{"formula": "PdNiGeSi", "sg": "P21", "case": "Pt atom occupying a Ni lattice site, 1 out of 8", "xc": "r2SCAN", "substitution energy [eV]": -0.3}